Compound	Symmetry	Case	Theory	Result
Ti2NbMoN4	P-3m1	W substituting for Mo, 1 in 4	PBEsol	substitutional energy 0.3 eV
HfNiSi	F-43m	(110) surface, 8.1 Å film	PBEsol	average nearest-neighbour interatomic distance 2.390 angstrom; geometric slab thickness excluding atomic radii 6.183 angstrom; shortest interatomic distance 2.327 angstrom
ordered In0.6Al0.4As	Imm2, no. 44	-	PET-OMAD-S (machine-learned potential)	formation enthalpy -0.3 eV/atom
rock-salt CsF	Fm-3m	neutral Cs vacancy, 32-atom cell	PBEsol	total magnetic moment per cell 0.966 μ_B; maximum atom-resolved spin moment 0.053 μ_B